HSE06+BSE run on rhombohedral SiNH6F [No. 160], P = 1 GPa finished: binding energy of the lowest direct exciton = 1.148 eV, energy of the lowest bright exciton = 5.797 eV, onset of strong absorption (10 per μm) = 5.772 eV, reflectance at 589 nm = 6.185 %, refractive index at 589 nm = 1.662
PET-OMAD-S (machine-learned potential) run on monoclinic intermetallic La3Hg2Sn4 [No. 12] finished: lowest optical phonon at the zone centre (negative if imaginary) = 48.27 cm⁻¹
LDA run on monoclinic Mg4ZnSeTe4 [No. 8], (001) in-plane biaxial strain of +2.25% finished: hole mass (harmonic mean over directions) = 0.381 m_e
HSEsol run on ZrPdAuPb [F-43m] finished: computed band gap = 0.0 eV
r2SCAN run on Pb7Se3Te4 [R-3m], R-3m order with 29% unlike pairs finished: density = 8.028 g/cm³, mean distance to the nearest neighbour = 3.171 Å, lattice constant a = 4.513 Å, lattice constant c = 77.31 Å
MACE-MPA-0 (machine-learned potential) run on In6C3N2 [R-3m] finished: lowest optical phonon at the zone centre (negative if imaginary) = 39.64 cm⁻¹
PBEsol run on orthorhombic KNaTa2O6 (potassium sodium tantalum oxide) [No. 38], (001) in-plane biaxial strain of +4.5% finished: lowest optical phonon at the zone centre (negative if imaginary) = -261.8 cm⁻¹, mean electronic relative permittivity = 5.613, long-wavelength refractive index (mean over directions) = 2.369
LDA run on tetragonal WRu5Si4 (tungsten ruthenium silicide) [No. 123] (remark: doubtful) finished: density of states within about 0.2 eV of the Fermi level = 0.260 states/eV per atom
r2SCAN run on tetragonal intermetallic ZrAu5Ag2 [No. 139], lattice fixed to that of ZrPd5Ag2 finished: mean distance to the nearest neighbour = 2.795 Å, mean distance from the Au site to its 12 nearest neighbours = 2.838 Å
HSE06 run on tetragonal Rb2CsNbO4 (rubidium cesium niobium oxide) [No. 121], sheared by +1.5% between the [001] and [100] axes finished: computed band gap = 5.0 eV
GW (G₀W₀@HSE06) run on triclinic Ag3AuZn2O8 (silver gold zinc oxide) [No. 2], lattice fixed to that of Ag3AuCd2O8 finished: computed smallest direct gap = 2.725 eV
HSE06 run on rhombohedral Sn5S2SeTe2 [No. 166] (remark: doubtful: it includes the strain energy of another functional's geometry) finished: formation energy = -0.3 eV per atom